orthorhombic CaZrO3 in Pnma; r²SCAN; shear modulus 94 GPa; E-modulus 236 GPa [lab value: Young's modulus 180 GPa (ceramic)]